formula & method & remark & result \\
\hline
Cu diffusion along the Σ13 (31-40)[0001] symmetric tilt grain boundary in hcp Ru & DFT-PBEsol & the same calculation in r2SCAN missed its lab check & total activation energy for diffusion along [0001] 2.97 eV; total activation energy for diffusion along [5-720] 3.10 eV; activation energy in the easiest direction minus the bulk value -2.05 eV; Q$_{gb}$ − Q$_{v}$ + E$_{seg}$ (minimum over directions, E$_{seg}$ < 0 for segregation) -2.83 eV \\
diffusion of calcium in bulk rhodium & DFT-PBEsol & the same calculation in r2SCAN missed its lab check & Q (formation + migration) 3.51 eV \\